Computed values

[r2SCAN] WPS5 [C2/c]: formation energy per atom = -0.29 eV/atom
[r2SCAN] WCrZr2N4 [C2/m]: formation energy per atom = -1.19 eV/atom
[SevenNet-0 (machine-learned potential)] TaLu2YO7 [Cmcm]: lowest zone-centre optic mode frequency (negative when imaginary) = -44.89 cm⁻¹
[PET-OMat-S (machine-learned potential)] Pt2Al [Pnma], +1.5% biaxial strain in the (100) plane: strain energy = 6.344 meV atom⁻¹, ⟨σ∥⟩ (tension positive) = 4.462 GPa